DFT results

Q: What does SevenNet-0 (machine-learned potential) give for alpha-stannous oxide (remark: doubtful: it includes the strain energy of another functional's geometry)?
A: The ΔE relative to Cmc21 is -111.1 meV atom⁻¹.